* Zr2Se3 in R-3: r2SCAN+rVV10 density 5.96 g/cm³, energy above competing phases 25 meV/atom, cohesive energy 5.59 eV/atom, states at Fermi level 0.39 per eV per atom
* SiN in P63/mmc, carriers: holes, per-atom: 0.1: DFT (r2SCAN) superconducting temperature with 0.1 holes per atom in r2SCAN 19.3 K, superconducting temperature by anisotropic theory with 0.1 holes per atom in r2SCAN 20.2 K, electron-phonon coupling λ with 0.1 holes per atom in r2SCAN 0.94, logarithmic mean energy of the phonons that couple with 0.1 holes per atom in r2SCAN 26.3 meV
* Ni4VO5 in I4/m: r2SCAN+U shear modulus 103 GPa, Young's modulus 264 GPa
* FrPbAt3 in R-3c: r2SCAN+rVV10 (remark: without spin-orbit coupling) computed band gap 1.50 eV
* LiVFeGe in F-43m: DFT (r2SCAN) volume 12.0 Å³/atom
* ThMn3CoP12 in R-3, double counting: fixed, bands: r2scan, kelvin: 600: r2SCAN+DMFT at 600 K with a fixed double counting resistivity's change with a tenth of the assumed scattering rate 36 %, paramagnet's electronic thermal conductivity at 600 K by DMFT 4.3 W/(m K)
* calcite-type VBO3, double counting: following, bands: r2scan, kelvin: 600, wavelength: 633: r2SCAN+DMFT at 600 K with no U on the anions, paramagnetic, at long wavelengths long-wave refractive index by DMFT 2.10
* NiTe in R3m, spin-orbit: if heavy: the bands' velocities (r2SCAN, with PBEsol's spin-orbit correction) plasma energy in r2SCAN 3.62 eV
* KCuO2 in Cmcm, temperature: 300: Boltzmann equation in r2SCAN+U mean lattice thermal conductivity at 300 K by the Boltzmann equation in r2SCAN+U 6.20 W/(m K), lattice thermal conductivity in r2SCAN+U at 300 K in the worst direction 2.04 W/(m K), ratio of the lattice thermal conductivity in r2SCAN+U at 300 K in the best direction to that in the worst 6.5, mean width of the phonons, as a share of their frequency, in r2SCAN+U at 300 K 2.5 %, share of the lattice thermal conductivity that is tunnelling between modes at 300 K by the Boltzmann equation in r2SCAN+U 4.11 %
* La2Pd4Al5 in Fmmm: DFT (r2SCAN) resistivity at 300 K of a square wire 8 nm wide in r2SCAN, with any correction for spin-orbit coupling 39.8 μΩ cm, Drude lifetime of the electrons at 300 K in r2SCAN, with any correction for spin-orbit coupling 11.1 fs, phonon-limited resistivity at 77 K by Ziman's formula in r2SCAN, with any correction for spin-orbit coupling 5.67 μΩ cm, plasma energy in r2SCAN, with any correction for spin-orbit coupling 3.67 eV, rise of the phonon-limited resistivity with temperature at 300 K 0.360 % per K, ratio of the highest to the lowest resistivity by direction in r2SCAN, with any correction for spin-orbit coupling 1.89
* AuScS2 in Pnma: r2SCANh volume 20.8 Å³/atom
* Pd2Cu2H3 in Cmmm: DFT-PBEsol net magnetic moment 0.00 μB/atom
* RbHoO2 in P63/mmc, temperature: 300: Boltzmann equation in PET-OMat, on a structure that the potential relaxed and DFT didn't mean lattice thermal conductivity at 300 K by the Boltzmann equation in a learned potential 6.85 W/(m K), lattice thermal conductivity in its best direction at 300 K by the Boltzmann equation in a learned potential 8.34 W/(m K), lattice thermal conductivity in its worst direction at 300 K by the Boltzmann equation in a learned potential 3.85 W/(m K), ratio of the best direction's lattice thermal conductivity to the worst's at 300 K by the Boltzmann equation in a learned potential 2.17, mean lattice thermal conductivity with one isotope of each element at 300 K by the Boltzmann equation in a learned potential 6.89 W/(m K), mean width of the phonons, as a share of their frequency, at 300 K by the Boltzmann equation in a learned potential 2.25 %
* Cu3PSe3S in Cm: AMSET without the carriers' screening of phonons (r2SCAN's bands fitted to HSE06's, with spin-orbit coupling) share of polar phonons in the pure crystal's scattering of electrons at 300 K 83 %, ratio of the best axis's peak power factor with electrons at 300 K by AMSET to the worst axis's at that doping 1.9, peak power factor with electrons at 300 K by AMSET along the best axis 20.9 μW/(cm K²), conductivity with 10¹⁹ electrons per cm³ at 300 K by AMSET 209 S/cm, mobility with 10¹⁹ electrons per cm³ at 300 K by AMSET 130 cm²/(V s)
* BeSiS3 in P-42m: DFT (r2SCAN) bulk modulus 47 GPa
* ScSe(10-10) surface in P63/mmc: DFT (r2SCAN) surface energy 0.72 J/m2
* PtGa2O5 in C2/m: DFT (r2SCAN) formation energy -1.52 eV/atom
* NbH in R-3m: r2SCAN+D4 net magnetic moment 0.00 μB/atom
* Mn7Ni4Al5 in P-43m: r2SCAN, at 300 K with vibrations volume at 300 K with vibrations by r2SCAN 13.10 Å³ per atom
* CsTlBa2V2O8(001) surface in P21: DFT (r2SCAN) surface energy 0.47 J/m2
* LiSr2La3Al2Ta2O15 in R-3c: hybrid DFT (HSE06) computed least direct gap 5.53 eV
* BaSr3Zn4Sn19 in R3m: hybrid DFT (HSE06) computed least direct gap 0.45 eV
* K8Ni3H12Br2 in Pm-3m: DFT (r2SCAN) density 2.27 g/cm³, energy above competing phases 17 meV/atom, cohesive energy 2.59 eV/atom
* CrMoF6 in R-3, temperature: 300: Boltzmann equation in r2SCAN+U+rVV10 mean width of the phonons, as a share of their frequency, at 300 K by the Boltzmann equation in r2SCAN+U 1.63 %, share of the lattice thermal conductivity that is tunnelling between modes at 300 K by the Boltzmann equation in r2SCAN+U 2.48 %
* BaRe2Os4B2 in I4/mmm, gap: HSE06: Meep, on r2SCAN mask's difference in best focus between two pitches 9.2 nm, contrast of the mask's dense lines 92.5 %
* CdGeTeSe in P3m1: DFT (r2SCAN) electronic permittivity by r2SCAN 12.30
* InCr(BO3)2 in R-3: r2SCAN+U (remark: the magnetic order is undecided) largest atomic moment 2.47 μB, magnetisation 0.37 T, lead of parallel spins over the best other order 0.0 meV per magnetic atom
* (BF3)(SeOF2)(CF4)2 in P1: hybrid DFT (HSE06) computed least direct gap 6.66 eV
* TiNb(111) surface in Cmmm: DFT (r2SCAN) work function 4.34 eV
* Mn5Ti3Ge2O20 in P2/c: r2SCAN+U bulk modulus 234 GPa
* LiBa4Ge2ON5 in P1: hybrid DFT (HSE06) computed band gap 3.06 eV
* ThHTe in P4/nmm: DFT (r2SCAN) net magnetic moment 0.00 μB/atom